HSE06 under pressure (with r²SCAN+rVV10's cells and pressures) run on ScHo3O6 (#206) (remark: 4f levels left out) finished: volume deformation potential a_V of the smallest direct HSE06 gap = -2.87 eV